Experimentally, GeS2 (phase not stated) has a band gap of 3.4 eV. According to PBE0, germanium disulfide (I2_13, no. 199) has a PBE0 band gap of 4.46 eV.